{"compound": "wurtzite AlN", "space_group": "P63mc", "system": "Li on Al's site next to a vacancy of N, charge 0, spin 1/2, about Cs symmetry, nucleus: Al with 4 N at 1.88 to 1.91 Å, 3.0 Å from the atom with the most spin, mean of 2 alike", "method": "r2SCAN on HSE06 geometries", "remark": "the isotropic part lacks core polarization", "²⁷Al Fermi contact coupling A_iso [MHz]": 7.16, "b(²⁷Al) = (A_∥ − A_iso)/2 [MHz]": 0.53}
{"compound": "theta-Al2O3", "system": "vacancy–vacancy defect pair (Vac_O–Vac_O), charge -1, spin 1/2, on the O site with 3 Al at a mean 1.83 Å and the O site with 3 Al at a mean 1.79 Å, about C1 symmetry, nucleus: Al with 3 O at 1.79 to 1.84 Å, 3.15 Å from the atom with the most spin", "method": "DFT-HSE06", "remark": "the isotropic part lacks core polarization", "²⁷Al Fermi contact coupling A_iso [MHz]": 336, "b(²⁷Al) = (A_∥ − A_iso)/2 [MHz]": 17.1}